| compound | symmetry | case | functional | computed smallest direct gap [eV] |
|---|---|---|---|---|
| InAlPAs | Pmm2 | - | hybrid DFT (HSE06) | 1.758 |
| tetragonal TaO2H | P4/mmm, no. 123 | on the lattice of TaO2F | HSE06@PBE | 2.899 |